DFT results

According to DFT (r2SCAN), La4ON3 (No. 221) has a computed band gap of 0.00 eV.
According to hybrid DFT (HSE06), V2Cs4O3S4 (No. 62) has a computed band gap of 2.80 eV.
In the lab, SrTi(PO4)2 (phase not stated) shows an optical gap of 3.6 eV (UV absorption edge, UV-Vis absorption). At the hybrid DFT (HSE06) level, SrTi(PO4)2 (C2/c) shows a computed band gap of 4.54 eV.
According to hybrid DFT (HSE06), Pb2TlLiBr6 (No. 146) has a computed band gap of 3.44 eV.